Calculated properties

zavaritskite (BiOF) was studied in r2SCAN+rVV10, where its net magnetic moment μ equals 0.00 μB per atom.

Within r²SCAN, BaY2ZnO5 [Pnma] is found to have a net magnetic moment μ of 0.00 μB per atom.

SrHf(BO3)2 [R-3c] was studied in r²SCAN, where its net magnetic moment μ equals 0.00 μB per atom.

Within r2SCAN+rVV10, PON [C2, monoclinic] is found to have a net magnetic moment μ of 0.00 μB per atom.

Within HSEsol, GeTe [R-3m, rhombohedral] is found to have a net magnetic moment μ of 0.00 μB per atom.

V₂CrMgO₆ [R3, rhombohedral] was studied in r2SCAN+rVV10, where its net magnetic moment μ equals 0.00 μB per atom.

Al₃Pt [Cmcm, orthorhombic] was studied in r²SCAN, where its net magnetic moment μ equals 0.00 μB per atom.

Ni₃CrSi₄ [R3, rhombohedral] was studied in GGA-PBE, where its net magnetic moment μ equals 0.00 μB per atom.

W₄Na₂O₁₃ [Cm, monoclinic] was studied in r2SCAN+rVV10, where its net magnetic moment μ equals 0.00 μB per atom.

Within r²SCAN, PtLaAs [P-6m2, hexagonal] is found to have a net magnetic moment μ of 0.00 μB per atom.

Within r2SCAN+U, FeSrTeO₆ [C2, monoclinic] (remark: the magnetic order is undecided) is found to have a net magnetic moment μ of 0.44 μB per atom.

Within GGA-PBE, trigonal Rb₂GeF₆ is found to have a net magnetic moment μ of 0.00 μB per atom.

Within HSEsol, GaSb-I is found to have a net magnetic moment μ of 0.00 μB per atom.

Within r²SCAN, GdNi2Al3 [P6/mmm] is found to have a net magnetic moment μ of 0.00 μB per atom.

Within HSE, YCs₃F₆ [Fm-3m, cubic] is found to have a net magnetic moment μ of 0.00 μB per atom.

V₂OF₅ [P1, triclinic] was studied in r2SCAN+rVV10, where its net magnetic moment μ equals 0.38 μB per atom.

CdHgTe₂ [Pmn2₁, orthorhombic] was studied in r2SCAN+rVV10, where its net magnetic moment μ equals 0.00 μB per atom.

NaNiO2 [Pmmn] was studied in r²SCAN, where its net magnetic moment μ equals 0.00 μB per atom.

AgRhSe2 [P-3m1] was studied in r2SCAN+rVV10, where its net magnetic moment μ equals 0.00 μB per atom.

Within r2SCAN+U, CrFe₂SbO₆ [P1, triclinic] is found to have a net magnetic moment μ of 0.50 μB per atom.

Within GGA-PBE, LiBiPd2O4 [P4/nmm] is found to have a net magnetic moment μ of 0.00 μB per atom.

Mg₂EuN₂ [P-3m1, trigonal] was studied in GGA-PBE, where its net magnetic moment μ equals 1.40 μB per atom.

Within r²SCAN, VF₃ [Pm-3m, cubic] is found to have a net magnetic moment μ of 0.50 μB per atom.

Within r2SCAN+rVV10, Sn₃Cs₄I₂Br₁₀ [C2/m, monoclinic] is found to have a net magnetic moment μ of 0.00 μB per atom.